Simulation summary

1. bare W(110) surface, reaction Ta(NMe2)5 → Ta(NMe2)4* + NMe2* (Ta(NMe2)5 = pentakis(dimethylamido)tantalum) at a full inhibitor layer of acetylacetone (enol) (bound by Hacac → C5H7O2* + ½ H2; 2.7 per nm²), less one molecule per cell,, simulation cell cross-section 1.48 nm²: rev-vdW-DF2//r2SCAN+rVV10 (remark: not checked against measurements) energy of the transition state with respect to the separated reactants 0.51 eV, activation barrier from the adsorbed state 1.41 eV, inhibitor-induced shift in transition-state energy (inhibited minus uninhibited surface, each at its best site) 2.55 eV
2. amorphous SiO2 with 4.1 OH/nm², reaction [CH3O3S]* + Hf(NMe2)4 → NMe2* + [CH3O3S]Hf(NMe2)3 (Hf(NMe2)4 = tetrakis(dimethylamido)hafnium) at a full inhibitor layer of methanesulfonic acid (bound by MeSO3H + OH* → CH3SO3* + H2O; 3.4 per nm²), less one molecule per cell,, simulation cell cross-section 1.45 nm²: HSE06-D3(BJ)//r2SCAN+rVV10 (remark: not checked against measurements; a higher saddle may lie on the way; an unconfirmed saddle; one patch of a glass that a learned potential made; the slab has a lower form) energy of the transition state with respect to the separated reactants -0.45 eV, activation barrier from the adsorbed state 0.38 eV
3. bare Ru(0001) surface, reaction [C4H9S]* + AlMe2(OiPr) → Me* + [C4H9S]AlMe(OiPr) (AlMe2(OiPr) = isopropoxodimethylaluminium) at a full inhibitor layer of butanethiol (bound by BuSH → C4H9S* + ½ H2; 5.7 per nm²), simulation cell cross-section 1.57 nm²: r2SCAN+rVV10 (remark: not checked against measurements; from a constrained structure, not a true saddle) energy of the transition state with respect to the separated reactants 1.67 eV, activation barrier from the adsorbed state 2.13 eV
4. amorphous Al2O3 with 7.2 OH/nm², reaction O-H* + HBpin → O-B(pin)* + H2 (HBpin = pinacolborane), simulation cell cross-section 1.11 nm²: optB88-vdW//r2SCAN+rVV10 (remark: r2SCAN+rVV10 missed its lab check on barriers; a higher saddle may lie on the way; one patch of a glass that a learned potential made; other bonds change too; the slab has a lower form) energy of the transition state with respect to the separated reactants -0.47 eV
5. a-Si3N4, reaction Si-N + H2S → Si-SH + H-N of one molecule with one Si-N bond, one bond chosen as representative, 1.65 Å long, coordination 4 N at the attacked Si and 2 Si at the leaving N, angle at that N 129°: r2SCAN+rVV10 (remark: barely checked against measurements; a learned potential made the glass; other bonds change too; probably about 0.2 eV too low, to judge by coupled cluster on molecules; the highest of 2 saddles; the attacked bond doesn't fully break; the search may have missed a lower form) reaction barrier measured from the free molecule and the empty glass 4.73 eV, barrier height from the molecule's lowest-energy configuration adjacent to the bond 0.72 eV
6. bare TiN(100), reaction [C2H5O]* + Hf(NMe2)4 → NMe2* + [C2H5O]Hf(NMe2)3 (Hf(NMe2)4 = tetrakis(dimethylamido)hafnium) at a full inhibitor layer of ethanol (bound by EtOH → C2H5O* + ½ H2; 6.7 per nm²), 1.78 nm² cell: optB88-vdW//r2SCAN+rVV10 (remark: not checked against measurements; from a constrained structure, not a true saddle) energy of the transition state with respect to the separated reactants 3.66 eV, activation barrier from the adsorbed state 4.41 eV
7. amorphous HfO2 with 6.7 OH per nm², reaction O-H* + Ti(NMe2)4 → O-Ti(NMe2)3* + HNMe2 (Ti(NMe2)4 = tetrakis(dimethylamido)titanium), 1.19 nm² cell: ωB97M-V//r2SCAN+rVV10 (remark: r2SCAN+rVV10 missed its lab check on barriers; one patch of a glass that a learned potential made; other bonds change too) energy of the transition state with respect to the separated reactants -1.48 eV
8. a-TiO2, reaction Ti-O + H2 → Ti-H + H-O of one molecule with one Ti-O bond, attack on the Ti of an TiO5 unit at one 1.87 Å bond chosen for a low saddle point, leaving O shared by 3 Ti at 101° and 124° to that bond: rev-vdW-DF2 on r2SCAN+rVV10 geometries (remark: barely checked against measurements; a learned potential made the glass; other bonds change too; probably about 0.2 eV too low, to judge by coupled cluster on molecules; the search is unsure in glasses with a metal; reducing the cations instead may be far more favourable; the attacked bond doesn't fully break) reaction barrier measured from the free molecule and the empty glass 1.20 eV